Simulation summary

4H-SiC in P63mc, gold at the silicon position, 4H, q = -3, Si site (4 × C at 1.89–1.90 Å)
functional: r2SCAN
remark: such values missed their lab check
initial-state C 1s binding-energy shift from the perfect crystal (mean over 3 atoms 2.2 Å from the defect's centre, the lower in value of 2 sorts there): -2.11 eV
initial-state C 1s binding-energy shift from the perfect crystal (one atom 2.2 Å from the defect's centre, the higher in value of 2 sorts there): -2.00 eV